Calculations on an unsupported (100) film with a thickness of 0.45 nm, made of HfN [#225] (2 atomic layers, 300 K, current along [011]) with r2SCAN (remark: not checked against measurements) yield a Sharvin conductance per width GSh/W at a Fermi-level offset of -0.2 eV of 7.11 G₀/nm, a Sharvin conductance per width GSh/W at a Fermi-level offset of -0.1 eV of 7.61 G₀/nm, a Sharvin conductance per width GSh/W at a Fermi-level offset of +0.1 eV of 7.15 G₀/nm and a Sharvin conductance per width GSh/W at a Fermi-level offset of +0.2 eV of 7.14 G₀/nm.
With r²SCAN+rVV10, we obtain for Pca2₁ ZrO2 with La on 12.5% and W on 6.25% of the cation sites (stress-free, one quasi-random Zr26La4W2O64 cell, uniform polarization reversal through the tetragonal structure) (remark: not checked against measurements; the tetragonal structure is distorted) a relative energy of the reversed state (initial state = 0, dopants not redistributed) of -10.4 meV per formula unit and a spontaneous polarisation along c, taken as half the switched charge of 39.5 μC/cm2.
With LC-ωPBE-D3(BJ)/SMD//B3LYP-D4, we obtain for HF2⁻-induced splitting of Zr(OH)3-OZr(OH)3 (ZrO2 model cluster) at its Zr–O bond under aqueous conditions (2 further explicit waters, etchant at 1 mol/L, a path on which the metal first binds the new group) (remark: this method missed its lab check; includes the metal's uptake of water; the metal may hold too few waters; forms with a further bridge, which can be much lower, were left out) a ΔG of the reactant complex vs. separated reactants (25 °C) of -26.0 kJ/mol, a G_rel of the 1st TS (forming Zr–F bond, 25 °C, zero at separated reactants) of -15.0 kJ/mol, a Gibbs free energy of the first intermediate (bond intact, new non-water ligand on the metal) relative to the separated reactants at 25 °C of -76.8 kJ/mol, a Gibbs free energy of TS2 (Zr–F bond formation) relative to the separated reactants at 25 °C of -65.1 kJ/mol, a G(INT2) − G(separated reactants) at 25 °C (bond intact, new non-aqua ligand on the metal) of -130.6 kJ/mol and a G(TS3, H transfer) − G(isolated reactants) at 25 °C of -76.8 kJ/mol.
With HSE06, we obtain for rhodium substituting for aluminum in ordered In0.25Al0.75P [#215] (an ordered alloy) a zero-phonon line (ZPL) for hole capture at q = -1 of 1.49 eV, a relaxation energy E_rel (hole capture, initial charge -1) of 0.21 eV, a ⟨ħω⟩ (h⁺ capture, initial q = -1) of 37 meV, a HR factor S, lower limit (h⁺ capture, charge state -1) of 5.7, a classical barrier ΔEb for non-radiative hole capture in the -1 charge state of 1.98 eV and a free-to-bound emission peak (radiative hole capture, initial q = -1) of 1.28 eV.
With r²SCAN+rVV10//rev-vdW-DF2, we obtain for the dissociation of adsorbed CH3OH to adsorbed CH3O and H on Ru(10-15) with 1.8 preadsorbed acetylacetonate ligands per nm² (1.69 nm² cell, acac: acetylacetonate) (remark: not checked against measurements) a surface reaction energy ΔE, each adsorbate in its own cell of -0.65 eV.
With r2SCAN, we obtain for a Zn atom (bonded to 4 O; 3.18 Å from the defect) at interstitial H (charge -1; as H on metal; nearest metals Zn at 1.7 Å, In at 1.9 Å, Zn at 2.7 Å, Zn at 2.8 Å and Zn at 3.0 Å) in non-crystalline In-Zn oxide of metal composition In:Zn = 1:5 (remark: such values missed their lab check; a learned potential made the glass; usually not the lowest form at this charge; includes a lasting rearrangement of the glass) a ⁶⁷Zn quadrupole coupling constant (C_Q) of 30.7 MHz and an asymmetry ηQ of the quadrupole coupling tensor of 0.57.
Calculations on phosphorus substituting for silicon paired with fluorine substituting for oxygen in ZrSiO4 [#141] (charge -1, spin 1/2, about C1 symmetry, nucleus: O with 1 P at 1.65 Å and 2 Zr at 2.18 to 2.24 Å, 4.21 Å from the atom with the most spin) with r²SCAN on HSE06 geometries (remark: this charge is never the stable one) yield an oxygen-17 quadrupole coupling constant (QCC) of -4.73 MHz and a Voronoi spin population of the atom of 0.016 electrons.
With RPBE + harmonic transition-state theory on rescaled rev-vdW-DF2 geometries and vibrations, we obtain for F diffusion into the Ni/Si-terminated NiSi(010) surface (axes b < a < c, 1.7 F atoms/nm², from its most stable site on the surface to that up to 2.15 Å deep) (remark: not checked against measurements; rough, as the saddle is mainly a motion of other atoms; the saddle leads to a state with a displaced host atom) a log10 of the rate coefficient in 1/s at 200 °C of -30.4, a log10 of the rate coefficient in 1/s at 300 °C of -22.9 and a log10 of the rate coefficient in 1/s at 400 °C of -17.6.